First-principles data

With HSE, we obtain for a Si atom (bonded to 3 Si at 2.32 to 2.36 Å and 1 Ge at 2.40 Å; 3.9 Å from the defect's centre; 6.3 Å into the Si0.75Ge0.25 from the interface) at a Ge vacancy (charge 0; 6.3 Å into the Si0.75Ge0.25 from the interface) in a stack of SiO2 on Si0.75Ge0.25(001) strained to Si (remark: one small model of the interface; the alloy is an ordered stand-in) a ground-state Si partial charge from intrinsic atomic orbitals of 0.01 e.
Calculations on a Si atom (bonded to 1 H at 1.48 Å and 3 C at 1.87 to 1.88 Å; bonded to the added H; 0.8 Å into the 4H-SiC from the interface at the Si face (0001) of 4H-SiC) at interstitial H (charge -1; 0.7 Å into the amorphous SiO2 from the interface at the Si face (0001) of 4H-SiC) in a stack of nitrided 4H-SiC/SiO₂ stack with (0001) and (000-1) interfaces with HSE (remark: one small model of the interface) yield a ground-state Si partial charge from intrinsic atomic orbitals of 0.91 e.
Calculations on a Si atom (bonded to 1 O at 1.68 Å, 2 Si at 2.39 to 2.48 Å and 1 Ge at 2.47 Å; 1.3 Å from the defect's centre; 0.3 Å into the Si0.5Ge0.5 from the Si0.5Ge0.5/SiO2 interface at the channel's upper face) at an O vacancy (charge 0; 0.1 Å into the amorphous SiO2 from the Si0.5Ge0.5/SiO2 interface at the channel's upper face) in a stack of HfO2/SiO2 on Si0.5Ge0.5(001) strained to Si with HSE (remark: one small model of the interface; the alloy is an ordered stand-in) yield a ground-state Si partial charge from intrinsic atomic orbitals of 0.57 e.
Calculations on a Si atom (bonded to 2 H at 1.48 to 1.49 Å, 1 O at 1.64 Å and 1 Ge at 2.39 Å; bonded to the added H; 0.1 Å into the amorphous SiO2 from the Si0.75Ge0.25/SiO2 interface at the channel's lower face) at interstitial H (charge +1; 1.4 Å into the amorphous SiO2 from the Si0.75Ge0.25/SiO2 interface at the channel's lower face) in a stack of HfO2/SiO2 on Si0.75Ge0.25(001) strained to Si with HSE (remark: one small model of the interface; the alloy is an ordered stand-in; not converged with the cell's size) yield a ground-state Si partial charge from intrinsic atomic orbitals of 0.79 e.
With HSE, we obtain for a Si atom (bonded to 4 Si at 2.35 to 2.37 Å; 2.9 Å from the defect's centre; 7.6 Å into the Si0.75Ge0.25 from the interface) at interstitial H (charge -1; 7.7 Å into the Si0.75Ge0.25 from the interface) in a stack of pseudomorphic Si on Si0.75Ge0.25(001) (remark: one small model of the interface) a ground-state Si partial charge from intrinsic atomic orbitals of 0.01 e.
Calculations on a Si atom (bonded to 2 Si at 2.37 to 2.50 Å and 1 Ge at 2.42 Å; 2.0 Å from the defect's centre; 2.1 Å into the Si0.5Ge0.5 from the interface) at a Ge vacancy (charge -1; spin moment 1 μB; 3.5 Å into the Si0.5Ge0.5 from the interface) in a stack of fully strained Si₀.₅Ge₀.₅ epilayer on (001)-oriented silicon with HSE (remark: one small model of the interface) yield a ground-state Si partial charge from intrinsic atomic orbitals of 0.04 e.
Calculations on a Si atom (bonded to 1 O at 1.61 Å and 2 Si at 2.29 Å; 0.0 Å from the defect's centre; 1.0 Å into the Si from the Si/SiO2 interface at the channel's upper face) at a Si dangling bond (backed by two Si and one O) (charge +1; 1.0 Å into the Si from the Si/SiO2 interface at the channel's upper face) in a stack of HfO₂/SiO₂ bilayer on (001) silicon with HSE (remark: one small model of the interface) yield a ground-state Si partial charge from intrinsic atomic orbitals of 0.85 e.
With HSE, we obtain for a Si atom (bonded to 3 O at 1.63 to 1.65 Å and 1 Si at 2.37 Å; 1.4 Å from the defect's centre; 5.6 Å into the amorphous SiO2 from the interface) at an O vacancy (charge 0; 5.7 Å into the amorphous SiO2 from the interface) in a stack of simulation model 2 of a non-crystalline SiO₂ layer over non-crystalline InGaZnO₄ (remark: one small model of the interface) a ground-state Si partial charge from intrinsic atomic orbitals of 1.41 e.
With HSE, we obtain for a Si atom (bonded to 1 O at 1.60 Å, 1 H at 1.71 Å, 1 Si at 2.30 Å and 1 Ge at 2.34 Å; bonded to the added H; 2.6 Å into the Si0.5Ge0.5 from the interface) at interstitial H (charge +1; 1.8 Å into the Si0.5Ge0.5 from the interface) in a stack of SiO₂ on Si₀.₅Ge₀.₅(001) biaxially strained to the Si lattice constant (remark: one small model of the interface; the alloy is an ordered stand-in; includes a wider rearrangement of the stack) a ground-state Si partial charge from intrinsic atomic orbitals of 0.80 e.